| crystal | system | method | nearest-neighbour Al_ads–Rh_surf distance [angstrom] | shortest adsorbate-surface Al-Al bond length [angstrom] | nearest-neighbour C_ads–Rh_surf distance [angstrom] | maximum Al-C bond length within the adsorbate [angstrom] | maximum C-H bond length within the adsorbate [angstrom] |
|---|---|---|---|---|---|---|---|
| Al(CH3)2 adsorbed on the Cl-precovered (5.9 nm⁻²), Al/Rh-terminated RhAl(110) surface | lateral cell area: 1.01 nm² | rev-vdW-DF2 | 2.59 | 2.88 | 2.30 | 2.14 | 1.11 |